Calculated properties

Formula	Case	Method	Remark	Result
amorphous In-Zn-O with In:Zn = 1:1	Zn atom (with a share of the trapped electrons; neighbours O at 1.93, 1.94 and 2.04 Å; nearest metal In at 2.82 Å; 1.92 Å from the defect) at an O vacancy (charge 0; the missing O was bonded to 3 In and 1 Zn; nearest metals Zn at 1.9 Å, In at 2.1 Å, In at 2.2 Å, In at 2.7 Å and Zn at 3.3 Å)	HSE06 ΔSCF on r²SCAN geometries	not checked against measurements; a learned potential made the glass; the structure isn't a minimum in HSE06; it may ionize in a larger cell	Zn 2p XPS binding energy shift vs. the mean over Zn atoms in the defect-free film -0.23 eV
hfac* + HCOOH* → Hhfac* + HCOO* on Cu(111)	Hhfac: hexafluoroacetylacetone (enol), hfac: hexafluoroacetylacetonate	optB88-vdW//rev-vdW-DF2	not checked against measurements	reaction energy E<sub>rxn</sub>, non-interacting separate adsorbates -0.28 eV
amorphous InGaZnO<sub>4</sub> with a low mass density of 5.24 g cm⁻³	Ga atom (bonded to 4 O at 1.83 to 1.89 Å) (the higher in coupling of 2 such), defect-free, quenched sample 4	r2SCAN	such values missed their lab check; a learned potential made the glass	⁷¹Ga QCC (C_Q) 15.5 MHz; quadrupole asymmetry parameter η 0.43
gas-phase dissociation Ir(NMe2)2⁻ → Ir(NMe2)⁻ + NMe2	-	ωB97M-V//ωB97X-D3(BJ)	not checked against measurements	dissociation energy (T = 0 K) 3.51 eV
a shorted capacitor of wurtzite Al0.67Sc0.33N (0001) between Ti-ended TiN(111) electrodes	8 cation planes thick, ordered alloy with zigzag chains of the rarer cation, at -1% biaxial strain, rock-salt TiN strained to fit the film, abrupt single-domain model, planes counted from the interface that the polarization points away from	r²SCAN+rVV10	not checked against measurements; the electrode is strained by up to 6.5%	local density of states at the Fermi energy in cation plane 1 0.067 per eV per cation; local density of states at the Fermi energy in cation plane 2 0.0071 per eV per cation; local density of states at the Fermi energy in cation plane 3 0.00083 per eV per cation; local density of states at the Fermi energy in cation plane 4 0.00010 per eV per cation; local density of states at the Fermi energy in cation plane 5 0.00017 per eV per cation; local density of states at the Fermi energy in cation plane 6 0.00077 per eV per cation
gas-phase reaction Si(OCH3)3(CH2CH2CH3) + Si(O)(OSiH3)3 → Si(OCH3)3(CH2CH2CH2) + Si(OH)(OSiH3)3	second reactant: a molecular model of a non-bridging oxygen, which is an Si-O radical; surface modeled: silica	r²SCAN-D4//ωB97X-D3(BJ)	not checked against measurements	Δ‡H at 298 K (doublet PES, referenced to separated reactants) -46.5 kJ/mol
In-Ga-Zn oxide (amorphous, 4:2:3 metal atomic ratio)	In atom (with a share of the trapped electrons; neighbours O at 2.18, 2.19, 2.20 and 2.30 Å; nearest metal In at 3.03 Å; 1.41 Å from the defect) at an O vacancy holding one H (charge -1; as H on metal; the missing O was bonded to 1 In, 1 Ga and 2 Zn; nearest metals In at 1.4 Å, In at 2.1 Å, In at 2.1 Å, Zn at 3.0 Å and Ga at 3.4 Å)	r2SCAN	a learned potential made the glass; metals trap two of the electrons, and in HSE06 such forms are almost never as stable as charge +1	change in s-orbital occupation in the atomic sphere relative to the same atom in the defect-free structure 0.14
transition state in the aqueous cleavage of the Ge-Ge bond of Ge(GeH3)(OH)2-GeH3 (a cluster model of germanium) by acid hydrolysis with H3O⁺	3 further explicit waters, etchant at 1 mol/L, direct path with no adduct; at this point: Ge-O forms, Ge-Ge breaks and H transfer	B3LYP-D4/C-PCM	-	r(Ge–Ge_leaving) 3.340 Å; magnitude of the imaginary vibrational frequency 106 cm^-1; length of the partially formed Ge-O bond 1.943 Å; attack angle relative to the bond to the leaving group 71 degrees
a free-standing (111) film of 5 cation layers cut from polar orthorhombic (Pca21) Hf0.5Zr0.5O2	polar axis c, Hf and Zr in alternate planes, with 1 H2O taken up on each face per 45 Å² cell	r²SCAN+rVV10	not checked against measurements	⟨d(M–OH)⟩ for OH bound to 1 cation on the P− face 2.02 Å; avg. Bader partial charge of OH (bound to 1 cation, negative polar surface) -0.64 e; d<sub>avg</sub>(OH–cation) for 2-fold coordination at the negative polar surface 2.14 Å; mean Bader charge of μ_2-OH on the face at the negative end of the polarization -0.68 e
[In(NH<sub>2</sub>OH)(H<sub>2</sub>O)<sub>5</sub>]³⁺(aq)	octahedral, singlet, ligand bound by 1 O on N, protonated at amine N; ligand, in any protonation state: hydroxylamine	ωB97M-V/SMD//B3LYP-D4 with no outer waters	-	HOMO energy -11.389 eV; E(LUMO) (may correspond to a diffuse state) -0.187 eV; gas-to-solution transfer energy (continuum solvent model) -1912.0 kJ/mol; dipole moment μ about the centre of mass 9.99 D
Zr on Hf(0001) in pseudomorphic registry	3 monolayers	r²SCAN+rVV10	the slab's magnetism may be an artefact	WF 4.12 eV; shortest interfacial bond length to substrate Hf 3.15 Å; abs(μ<sub>spin</sub>) per atom (Hirshfeld, top layer) 0.95 μB; surface-layer d-band centre with respect to the Fermi level 1.44 eV
In-Ga-Zn oxide (amorphous, 1:1:4 metal atomic ratio)	12 In atoms, defect-free, quenched sample 4	r²SCAN with semicore states	such values missed their lab check, which had only other elements; a learned potential made the glass	avg. ¹¹⁵In QCC magnitude (C_Q, all sites) 223 MHz; mean absolute ¹¹⁵In C_Q of the 5 InO5 sites 251 MHz; mean absolute ¹¹⁵In C_Q of the 7 InO6 sites 203 MHz
gas-phase dissociative electron attachment e⁻ + 4-CF3C6H4NH2 → C7H5F3N (SMILES [NH]c1ccc(C(F)(F)F)cc1) + H⁻	parent molecule: 4-(trifluoromethyl)aniline	B2GP-PLYP-D3(BJ)//ωB97X-D3(BJ)	not checked against measurements; spin-contaminated	E<sub>th</sub> (thermochemical, 0 K) 3.59 eV
amorphous Si<sub>3</sub>N<sub>4</sub> film surface with NH<sub>2</sub> and NH site densities of 4.3 and 4.3 nm⁻², respectively	reaction [C6H5S]* + MoO2Cl2 → Cl* + [C6H5S]MoO2Cl at a full inhibitor layer of benzenethiol (bound by PhSH + NH2* → C6H5S* + NH3; 3.4 per nm²), 1.16 nm² cell, gas at 10 Pa	transition-state theory on HSE06-D3(BJ)//r²SCAN+rVV10	not checked against measurements; its edge-sharing tetrahedra may be unusually reactive; one patch of a glass that a learned potential made; the slab has a lower form; with estimated vibrations	decadic logarithm of the rate coefficient in s⁻¹ for reaction out of the adsorbed state at 400 °C -1.3
clean silicon (001) 2×1 surface with one germanium atom in the nearest like top-layer site not bonded to the site	reaction GeH4(g) → GeH3* + H* (dissociative adsorption) at the two atoms of one dimer (bare Si and bare Si), 2.36 nm² cell	r²SCAN+rVV10	-	Ge-Si bond length of the newly formed bond in the product 2.37 Å; H-Si bond length of the newly formed bond in the product 1.49 Å
Zn at the symmetric [1-210] tilt grain boundary with (10-11) boundary plane in hcp Ru	one solute atom per 0.66 nm²	r2SCAN	only its sign was checked against measurements	solute-induced change in the work of separation per solute atom in the Rice-Wang model, lowest-energy site on either fracture surface (negative = embrittling) -0.93 eV; solute-induced change in work of separation, with the solute at its most stable site on either fracture surface -0.23 J m⁻²